Calculated properties

optB88-vdW gives zinc replacing gold in SnIn2AgAu2 (P-4m2) (sublattice concentration 1/8) (remark: doubtful: it includes the strain energy of another functional's geometry) an energy of substitution of 0.54 eV. DFT-PBEsol predicts that Al4PtRu (R-3m) has an atomic volume of 16.9 A^3/atom. DFT-PBEsol predicts that the (11-20) ordered Cs0.8K0.2H surface (R-3m) (4.3 Å thick film) has a calculated smallest valence-to-conduction band gap at the same k-point of 2.365 eV. DFT-PBEsol gives Al7Ni5Rh2 (P2/m) a density of states N(E) averaged over approximately EF ± 0.4 eV of 0.440 states/eV per atom.